Relaxed structures from a DFT study of the aqueous oxidation of the Si-H bond of Si(SiH3)2F-H (a cluster model of silicon) by H2O2 with F⁻; 3 further explicit waters, its parts already together, multistep oxidation

They can include metastable forms and fragments. Learned potentials proposed many of the starting structures.

The reactants' complex (2 F, 15 H, 5 O and 3 Si atoms, charge -1, singlet), relaxed in B3LYP-D4 in a continuum of water:
25
pbc="F F F"
F -1.781 1.437 3.666
Si -1.258 0.907 2.169
Si -1.615 2.732 0.735
Si 0.983 0.296 2.527
H -2.161 -0.24 1.926
O -0.482 -0.04 -0.05
O -1.539 -0.558 -0.879
F -0.391 -2.591 -1.831
O 1.32 -1.258 -3.236
O 1.119 -3.394 0.155
O 1.092 1.059 -1.854
H -0.33 3.164 0.127
H -2.557 2.378 -0.359
H -2.184 3.89 1.478
H 1.456 0.789 3.85
H 1.139 -1.184 2.505
H 1.861 0.874 1.478
H 0.105 0.452 -0.705
H -1.119 -1.403 -1.255
H 0.681 -1.823 -2.712
H 2.186 -1.676 -3.12
H 1.074 -2.688 0.816
H 0.537 -3.081 -0.588
H 0.64 1.705 -2.418
H 1.225 0.255 -2.425

The products' complex (2 F, 15 H, 5 O and 3 Si atoms, charge -1, singlet), relaxed in B3LYP-D4 in a continuum of water:
25
pbc="F F F"
F 1.457 1.341 0.596
Si 1.224 -0.193 -0.27
Si 3.492 -0.333 -0.889
Si -0.357 0.879 -1.654
H 0.557 -1.847 1.117
O 0.745 -0.899 1.199
O -3.108 -0.869 0.369
F 0.965 -1.764 -1.108
O -1.562 -2.905 -0.778
O -1.525 0.207 2.319
O -0.463 2.78 1.898
H 4.346 0.783 -0.392
H 3.628 -0.353 -2.375
H 4.099 -1.604 -0.394
H -1.11 -0.032 -2.56
H 0.344 1.868 -2.526
H -1.361 1.655 -0.871
H 0.258 2.333 1.402
H -2.574 -0.403 1.063
H -3.345 -0.182 -0.271
H -2.079 -2.163 -0.389
H -0.673 -2.532 -0.937
H -0.697 -0.223 1.999
H -0.94 3.292 1.227
H -1.323 1.164 2.224

An intermediate (2 F, 15 H, 5 O and 3 Si atoms, charge -1, singlet), relaxed in B3LYP-D4 in a continuum of water:
25
pbc="F F F"
F 3.458 1.794 -0.469
Si 1.761 1.418 -0.469
Si 1.973 -0.757 0.395
Si 1.41 1.708 -2.773
H 1.418 2.525 0.46
O -2.014 -2.817 0.995
O -3.009 -2.028 0.307
F -0.169 1.034 -0.444
O -1.605 1.297 1.768
O -1.57 -0.873 -1.642
O -1.34 -1.124 2.973
H 3.388 -1.217 0.493
H 1.39 -0.852 1.764
H 1.247 -1.742 -0.453
H 0.921 0.441 -3.388
H 2.636 2.112 -3.52
H 0.371 2.743 -3.038
H -1.743 -2.212 1.742
H -2.478 -1.604 -0.425
H -1.054 1.248 0.949
H -1.236 2.035 2.276
H -1.017 -0.17 -1.223
H -0.931 -1.506 -2.003
H -1.412 -0.219 2.57
H -0.394 -1.236 3.155

An intermediate (2 F, 15 H, 5 O and 3 Si atoms, charge -1, singlet), relaxed in B3LYP-D4 in a continuum of water:
25
pbc="F F F"
F 0.032 -0.314 3.913
Si -0.082 -0.402 2.167
Si -1.993 0.968 2.09
Si 2.066 0.548 1.941
H -0.261 -1.877 2.179
O -1.377 -1.1 -0.228
O -0.111 -0.524 0.191
F 1.461 -1.884 -0.949
O 0.524 -1.71 -3.507
O -1.476 0.028 -2.69
O 0.097 1.867 -1.243
H -2.194 1.662 0.79
H -1.903 2.023 3.14
H -3.237 0.199 2.382
H 3.068 -0.261 2.69
H 2.062 1.906 2.554
H 2.564 0.696 0.546
H -1.501 -0.685 -1.129
H 0.773 -1.273 -0.411
H 0.948 -1.803 -2.625
H 1.206 -1.317 -4.073
H -0.973 0.817 -2.397
H -0.788 -0.558 -3.088
H 0.089 1.066 -0.671
H 1.006 1.925 -1.574
